{"compound": "AlB5P6", "space_group": "Cm", "method": "GGA-PBE", "remark": "doubtful: the gap is so narrow that the bands may be inverted", "electron effective mass [m_0]": 0.34}
{"compound": "scandium nickel oxide ScNiO₃", "space_group": "R3", "system": "constrained to the GaNiO₃ lattice", "method": "GGA-PBE", "remark": "doubtful: the cells may be in different spin or electronic states, so their differences needn't come from the stated change", "electronic DOS in a window of about ±0.2 eV centered on the Fermi energy [states/eV per atom]": 0.828, "degree of spin polarisation around E_F [%]": -3.03, "largest on-site spin moment [μ_B]": 0.797}
{"compound": "Cd₄S₂SeTe", "space_group": "Pm", "system": "at p = 0.5 GPa", "method": "GGA-PBEsol", "distance from Te to its farthest first-shell neighbor [Å]": 2.790, "relative change in volume ΔV/V_0 [%]": -0.914}
{"compound": "tantalum molybdenum carbide TaMoC₂", "space_group": "P3̄m1", "method": "GGA-PBEsol", "minimum optical phonon frequency ω_min at the Γ point (imaginary modes negative) [cm-1]": 144.8}
{"compound": "BBrN₂Sr₂", "space_group": "R3̄m", "system": "under biaxial strain of -3% in the (0001) plane", "method": "GW (G0W0 from PBEsol)", "calculated min. direct gap [eV]": 4.670}
{"compound": "Ag₄In₄SSe₇", "space_group": "R3m", "system": "constrained to the Ag₄Bi₄Se₇S lattice", "method": "HSE03", "remark": "doubtful: the step to a band edge, which was taken from another method's bands, may not hold here", "calculated band gap E_g [eV]": 0.00}
{"compound": "2H-Ge", "system": "biaxially strained by +2.4% in the (0001) plane, cell otherwise fixed", "method": "DFT-LDA", "minimum optical phonon frequency ω_min at the Γ point (imaginary modes negative) [cm-1]": 56.42}
{"compound": "BiSbTe₄", "space_group": "P6̄m2", "method": "rev-vdW-DF2", "cell volume per atom [Å³/atom]": 34.2}